With r2SCAN, we obtain for DyTcFe intermetallic in Imma, orthorhombic an average volume per atom of 17.4 Å^3/atom.